Calculated properties

Crystal & System & Method & Remark & 0 K thermochemical threshold energy [eV] \\
\hline
gas-phase dissociative ionization e⁻ + Ni(CO)(PMe3) → Ni(CO)⁺ + PMe3 + 2 e⁻ & - & r²SCAN-D4//ωB97X-D3(BJ) & not checked against measurements; the double hybrid and the other functionals disagree & 10.18 \\
the gas-phase dissociative ionization e⁻ + AlH2(NCO) → AlH(NCO) + H⁺ + 2 e⁻ & - & ωB97M-V//ωB97X-D3(BJ) & not checked against measurements & 17.11 \\
gas-phase dissociative ionization e⁻ + MoO(Me-amd) → Mo(Me-amd)⁺ + O + 2 e⁻ & Me-amd: N,N'-dimethylacetamidinato & ωB97M-V//ωB97X-D3(BJ) & not checked against measurements & 12.26 \\
gas-phase ion-pair formation e⁻ + LaCl2(SMe) → LaCl2⁺ + SMe⁻ + e⁻ & - & CCSD(T)//ωB97X-D3(BJ) & not checked against measurements & 7.87 \\
gas-phase dissociative electron attachment e⁻ + Me2S2 → SMe⁻ + SMe & parent molecule: dimethyl disulfide & PBE0-D3(BJ)//ωB97X-D3(BJ) & not checked against measurements & 1.01 \\
the gas-phase dissociative electron attachment e⁻ + Si(NMe2)(OH) → Si(OH)⁻ + NMe2 & - & B2GP-PLYP-D3(BJ)//ωB97X-D3(BJ) & not checked against measurements & 3.67 \\
gas-phase dissociative ionization e⁻ + ZnEt(OMe) → ZnEt + OCH3⁺ (rearranged) + 2 e⁻ & - & CCSD(T)//ωB97X-D3(BJ) & not checked against measurements & 10.97 \\
the gas-phase dissociative electron attachment e⁻ + PH2(CF3) → PH2 + CF3⁻ & - & r²SCAN-D4//ωB97X-D3(BJ) & not checked against measurements & 1.31 \\
loss of Cl⁻ from TaClBr3 on gas-phase electron attachment to leave neutral TaBr3 & - & r²SCAN-D4//ωB97X-D3(BJ) & not checked against measurements; a ground state's spin is unsure & 0.99 \\
the gas-phase ion-pair formation e⁻ + RuH(CO) → Ru(CO)⁺ + H⁻ + e⁻ & - & B2GP-PLYP-D3(BJ)//ωB97X-D3(BJ) & not checked against measurements & 9.91 \\
gas-phase dissociative ionization e⁻ + AsH(tBu) → AsH + tBu⁺ + 2 e⁻ & - & CCSD(T)//ωB97X-D3(BJ) & not checked against measurements & 9.02 \\
the gas-phase dissociative electron attachment e⁻ + InMe2(OMe) → InMe(OMe) + CH3⁻ & - & B2GP-PLYP-D3(BJ)//ωB97X-D3(BJ) & not checked against measurements & 2.59 \\
gas-phase ion-pair formation e⁻ + HfCp(NH2)2 → HfCp(NH2)⁺ + NH2⁻ + e⁻ & - & B2GP-PLYP-D3(BJ)//ωB97X-D3(BJ) & not checked against measurements & 9.71 \\
the gas-phase dissociative ionization e⁻ + GeCl(OH) → Ge(OH)⁺ + Cl + 2 e⁻ & - & PBE0-D3(BJ)//ωB97X-D3(BJ) & not checked against measurements & 11.20 \\
electron-induced loss of a singly charged hydrogen cation from gas-phase NH2Br leaving neutral NHBr and 2 free electrons & - & r²SCAN-D4//ωB97X-D3(BJ) & not checked against measurements & 17.33 \\
the gas-phase ion-pair formation e⁻ + CH2 → CH⁺ + H⁻ + e⁻ & - & B2GP-PLYP-D3(BJ)//ωB97X-D3(BJ) & not checked against measurements & 14.59 \\
gas-phase dissociative electron attachment e⁻ + SiMe2(OMe)2 → SiMe2(OMe) + OCH3⁻ & - & CCSD(T)//ωB97X-D3(BJ) & not checked against measurements & 3.73 \\
the gas-phase dissociative ionization e⁻ + Pt(acac)2 → Pt(acac) + acac⁺ (rearranged) + 2 e⁻ & acac: acetylacetonato & B2GP-PLYP-D3(BJ)//ωB97X-D3(BJ) & not checked against measurements & 13.35 \\
gas-phase dissociative ionization e⁻ + AlCl2(NEt2) → AlCl(NEt2) + Cl⁺ + 2 e⁻ & - & r²SCAN-D4//ωB97X-D3(BJ) & not checked against measurements & 18.02 \\
the gas-phase dissociative electron attachment e⁻ + HfCl3(NHtBu) → HfCl2(NHtBu)⁻ + Cl & - & PBE0-D3(BJ)//ωB97X-D3(BJ) & not checked against measurements & 4.50 \\
gas-phase ion-pair formation e⁻ + Ru(PhEt)(cod) → Ru(cod)⁻ + PhEt⁺ + e⁻ & PhEt: ethylbenzene, cod: 1,5-cyclooctadiene & ωB97M-V//ωB97X-D3(BJ) & not checked against measurements & 11.19 \\
gas-phase dissociative ionization e⁻ + Ni(OMe)2 → Ni(OMe) + OCH3⁺ (rearranged) + 2 e⁻ & - & PBE0-D3(BJ)//ωB97X-D3(BJ) & not checked against measurements & 10.96 \\
gas-phase dissociative electron attachment e⁻ + MgHEt → MgH + C2H5⁻ & - & r²SCAN-D4//ωB97X-D3(BJ) & not checked against measurements & 2.53 \\
the gas-phase dissociative ionization e⁻ + TaO2H → TaO2⁺ + H + 2 e⁻ & - & r²SCAN-D4//ωB97X-D3(BJ) & not checked against measurements & 11.68 \\